Calculated properties

At the LDA level, Mn3Co2IrSi6 (C2/m, monoclinic) shows a DOS within ~0.4 eV of EF of 0.442 states/eV per atom.
At the r2SCAN+rVV10 level, CdLa2MnO6 (R-3) shows a lowest optical-branch frequency at the BZ center (negative for an imaginary mode) of 84.99 cm^-1.